{"compound": "hydroxylated α-cristobalite SiO2(101) (single silanols, 4.9 OH/nm²)", "system": "band of the bend of NH bonded to Hf and N (mixed with the Hf-N stretch of NH bonded to Hf and N; the lower in wavenumber of 2 such; one mode per cell) at the reacting site after the step O-HfCl3* + N2H4 → O-HfCl2(NHNH2)* + HCl (earlier: HfCl4 binds at O-H and loses Cl as HCl), 1.6 nm² cell", "method": "rev-vdW-DF2", "remark": "not checked against measurements; the product may have lower forms; less sure, as it couples to atoms that were held", "integrated IR absorption intensity per cell, polarised along the surface normal [km/mol]": 1.9}
{"compound": "amorphous HfO2 with 6.7 OH per nm²", "system": "reaction O-[C4H12NSi]* + HfCp(OMe)3 → O-Hf(C5H5)(OMe)2* + [C4H12NSi]OMe (HfCp(OMe)3 = (cyclopentadienyl)trimethoxohafnium) at a full inhibitor layer of bis(dimethylamino)dimethylsilane (bound by SiMe2(NMe2)2 + H* → SiC4H12N* + C2H7N; 1.7 per nm²), 1.19 nm² cell, gas at 10 Pa", "method": "transition-state theory on HSE06-D3(BJ)//r2SCAN+rVV10", "remark": "not checked against measurements; no saddle was found; one patch of a glass that a learned potential made; the products lie above the transition state; with estimated vibrations", "log10 of the site-normalized net reaction rate in s⁻¹ at 150 °C, with competing channels neglected": -7.1, "log10 of the site-normalized net reaction rate in s⁻¹ at 250 °C, with competing channels neglected": -7.2, "log10 of the site-normalized net reaction rate in s⁻¹ at 350 °C, with competing channels neglected": -7.2}
{"compound": "low-density amorphous InGaZnO4 (5.24 g/cm³)", "system": "O atom (bonded to 2 Ga and 1 Zn at 1.82 to 1.98 Å), defect-free, quenched sample 3", "method": "LAK on r2SCAN geometries", "remark": "such values missed their lab check; a learned potential made the glass", "electric quadrupole coupling constant C_Q of the O-17 nucleus [MHz]": 4.25}
{"compound": "aqueous ligand substitution [MoCl4(H2O)2] + Cl⁻ → [MoCl5(H2O)]⁻ + H2O", "method": "ωB97M-V/C-PCM//B3LYP-D4 with no outer waters", "remark": "the same calculation in ωB97M-V/SMD missed its lab check", "log10 of the complex formation constant at 25 °C": 5.6}
{"compound": "diamond-structure Ge (Fd-3m) in which Bi replaces 1.56% of the atoms (N_Bi = 6.8×10²⁰ cm⁻³)", "system": "periodic array of neutral dopants, at the undoped r2SCAN lattice, no spin-orbit coupling, conduction band edge taken at L", "method": "TASK on r2SCAN geometries", "remark": "not checked against measurements", "doped-to-undoped band velocity ratio at the Fermi surface, corrected for supercell band folding": 0.95, "Bloch spectral weight of the unfolded band at the Fermi level EF [%]": 87, "bismuth admixture in the band at the Fermi energy [%]": 7.3, "Fermi-surface band character from the original atom on the dopant site, before substitution [%]": 1.6}
{"compound": "amorphous In-Ga-Zn oxide (In:Ga:Zn = 2:1:1)", "system": "O atom (bonded to 2 In and 1 Zn; 3.17 Å from the defect) at an O vacancy holding one H (charge +1; as H on metal; the missing O was bonded to 4 In; nearest metals In at 2.0 Å, In at 2.3 Å, In at 2.5 Å, In at 2.7 Å and In at 3.6 Å)", "method": "r2SCAN", "remark": "not checked against measurements; a learned potential made the glass; without the cell's charged background, about 0.2 eV higher per unit of positive charge; with the core hole its sign may differ", "O 1s binding energy shift in the initial-state approximation, relative to the O mean in the pristine film [eV]": -0.27, "defect-induced initial-state shift in the O 1s binding energy of the same atom [eV]": 0.01}
{"compound": "[Ru(H2PO4)(H2O)5]⁺ dissolved in water", "system": "octahedral, singlet, ligand bound by 1 phosphoryl O, protonated at phosphoryl O ×2; ligand, in any protonation state: phosphate", "method": "B3LYP-D4/C-PCM with no outer waters", "bond length from Ru to the ligand's phosphoryl O [Å]": 2.139, "length of the shortest Ru–OH₂ bond [Å]": 2.140, "max. ruthenium–water bond length r(Ru–Ow) [Å]": 2.147}
{"compound": "Mo_S in freestanding 1L MoS2 (2H phase, biaxial strain ε = +2%)", "method": "HSE06", "favoured charge state q for EF in the middle of the gap [e]": 0.00, "maximum stable charge state [e]": 1, "lowest thermodynamically stable charge state [e]": -1}
{"compound": "the gas-phase reaction VMe4 + H2O → VMe3(OH) + CH4", "method": "transition-state theory on ωB97M-V//PBE0-D3(BJ)", "remark": "not checked against measurements; the barrier from the reactants' complex may be much higher", "log10 of the pseudo-first-order rate constant in s⁻¹ at 100 Pa of co-reactant and 200 °C": -1.6, "log10 of the pseudo-first-order rate constant in s⁻¹ at 100 Pa of co-reactant and 300 °C": -0.9, "log10 of the pseudo-first-order rate constant in s⁻¹ at 100 Pa of co-reactant and 400 °C": -0.5}
{"compound": "bare, unpassivated (110) RuAl", "system": "C atom (bonded to 3 H and Si; one of 3 alike) of intact adsorbed SiMe3Cl, coverage 1.00 per nm²", "method": "PBEsol ΔSCF on r2SCAN+rVV10 geometries", "remark": "its lab check passed, but had no case like this; at best metastable, as a reacted form is lower; the hole is probably overscreened in this small cell; a charge-transfer final state, so the main line may lie higher", "C 1s BE (vs. EF, one-point calibration to experiment) [eV]": 285.32}
{"compound": "4H-SiC", "space_group": "P63mc", "system": "Si on C's site next to interstitial H, 4H polytype, charge 0, spin 1/2, on the hexagonal site of C, about Cs symmetry, nucleus: Si with 1 H at 1.84 Å, 3 C at 1.87 to 1.88 Å and 1 Si at 2.18 Å, 1.84 Å from the atom with the most spin", "method": "HSE06", "remark": "this charge is never the stable one", "atomic spin population (Voronoi partitioning) [electrons]": 0.104, "s-orbital spin population in the atom's PAW sphere [electrons]": 0.013, "local p-channel spin population (PAW-sphere projection) [electrons]": 0.030, "d-orbital spin population in the atom's PAW sphere [electrons]": 0.016}
{"compound": "gaseous 1-C4F8", "system": "name: octafluoro-1-butene", "method": "PBE0-D3(BJ)//ωB97X-D3(BJ)", "vertical ionization energy [eV]": 10.74, "IP_ad [eV]": 10.13}
{"compound": "Al3Sc", "space_group": "Pm-3m", "system": "Cl trapped at a vacancy of Al, Cl next to 8 Al and 4 Sc", "method": "RPBE on rescaled r2SCAN geometries", "remark": "not checked against measurements", "binding energy of interstitial chlorine to the vacancy excluding ZPE (positive for attraction) [eV]": 3.20, "Eb(Cl–vacancy) for interstitial Cl (positive = bound, incl. r²SCAN ZPE) [eV]": 3.23}
{"compound": "wurtzite Al0.67Sc0.33N containing 16.7 at.% gallium relative to total cations", "system": "(0001) film at -1% biaxial strain, one quasi-random Al24Sc16Ga8N48 cell, lowest unconstrained path found for polarization reversal in 48 formula units", "method": "PBEsol", "remark": "not checked against measurements", "transition-state energy for polarization switching, relative to the initial polar state [meV per formula unit]": 71.3}
{"compound": "hexagonal pentatitanium trisilicide", "space_group": "P63/mcm, hexagonal", "system": "Ti monovacancy, site of multiplicity 4 and symmetry 3.2", "method": "r2SCAN + dilute-defect thermodynamics with r2SCAN vibrations", "remark": "this method missed its lab check on diffusion in compounds; uses lower magnetic states in which it wasn't relaxed", "log10 of the equilibrium defect concentration per lattice site at 400 °C in the stoichiometric crystal": -19.0, "lg cd at thermal equilibrium, 400 °C, +0.2 at.% Si off stoichiometry, cd per lattice site": -13.5, "lg cd at thermal equilibrium, 400 °C, +0.2 at.% Ti off stoichiometry, cd per lattice site": -22.5}
{"compound": "adsorbate-free Ir(111)", "system": "reaction F* + H* → HF (ligand's removal by adsorbed hydrogen; following HF → F* + H*), 1.02 nm² cell", "method": "r2SCAN+rVV10", "zero-point-energy correction to the energy barrier from the initial state of the path [eV]": -0.09, "ZPE contribution to the reaction energy, taken to the separated products [eV]": 0.05}